DFT results

With r²SCAN, we obtain for F diffusion along the coincidence interface of Ir(111) with N-terminated TiN(111) (matched at 16:13 surface cells, rotated by 13.9°, TiN strained by 0.8% and 0.8%) (remark: this method missed its lab check; an idealized interface) an activation energy for migration of interstitial F along [$\bar{1}$01] of 1.75 eV and an activation energy for migration of interstitial F along [1$\bar{2}$1] of 1.75 eV.